{"formula": "VLi2KS4", "sg": "I-42m", "xc": "r2SCAN meta-GGA", "mass density [g/cm^3]": 2.14, "decomposition energy (negative if stable) [meV atom⁻¹]": 28, "cohesion energy [eV atom⁻¹]": 3.85}
{"formula": "Ta2Cs3As4O12Cl", "sg": "R-3m", "xc": "r2SCAN meta-GGA", "G [GPa]": 22, "E-modulus [GPa]": 54}
{"formula": "calcium magnesium tungstate", "sg": "R3", "xc": "r2SCAN+U", "mass density [g/cm^3]": 5.46, "decomposition energy (negative if stable) [meV atom⁻¹]": 23}
{"formula": "AgNb2O6", "sg": "Pbcn", "xc": "HSE06 hybrid DFT", "calculated minimum direct energy gap [eV]": 2.18}
{"formula": "CaYMnNbO6", "sg": "Pc", "xc": "r2SCAN meta-GGA", "mass density [g/cm^3]": 5.09, "decomposition energy (negative if stable) [meV atom⁻¹]": 5, "cohesion energy [eV atom⁻¹]": 6.41}
{"formula": "Re2MoSi5", "sg": "P4/mmm", "case": "spin polarisation off", "xc": "r2SCAN meta-GGA", "mass density [g/cm^3]": 9.66, "cohesion energy [eV atom⁻¹]": 5.87, "N(E_F) [per eV per atom]": 0.119}
{"formula": "zircon-type scandium arsenate", "xc": "r2SCAN0", "average volume per atom [Å³ per atom]": 11.3}
{"formula": "ReSb5O28S4", "sg": "R3", "xc": "r2SCAN+rVV10", "ΔE_f [eV atom⁻¹]": -1.41}
{"formula": "AlAuPt2", "sg": "P4/mbm", "case": "(101) facet", "xc": "r2SCAN meta-GGA", "surface energy γ [J m-2]": 1.65}
{"formula": "tin dioxide", "sg": "C2/m", "measured": "SnO2 (tetragonal, P42/mnm): formation enthalpy -580.7 kJ/mol, or -2.006 eV/atom (298 K)", "xc": "HSE06 hybrid DFT", "ΔE_f [eV atom⁻¹]": -1.62}
{"formula": "BaNa2GeTe4", "sg": "I-42m", "case": "(211) facet", "xc": "r2SCAN+rVV10", "surface energy γ [J m-2]": 0.39}
{"formula": "TiTe", "sg": "P-6m2", "case": "face: (0 0 1)", "xc": "PBEsol, with faces that a learned potential relaxed and DFT didn't", "nanoparticle formation energy ΔE_f at a size of 5 nm, using slab models relaxed only with a machine-learned interatomic potential [eV atom⁻¹]": -0.557}
{"formula": "W4ScN6", "sg": "P-31m", "case": "neutral N-site vacancy", "xc": "r2SCAN meta-GGA", "change in total supercell magnetisation on introducing a vacancy [μB]": 1.12}
{"formula": "Mn2C", "sg": "P-31m", "case": "(10-11) surface", "xc": "r2SCAN meta-GGA", "vacuum work function [eV]": 3.65}
{"formula": "AgZn7Ta16O48", "sg": "C2/m", "xc": "r2SCANh", "calculated bandgap energy [eV]": 1.69}
{"formula": "zinc-blende GaSb", "sg": "F-43m", "xc": "HSE06+D3", "net magnetization [μ_B/atom]": 0.00}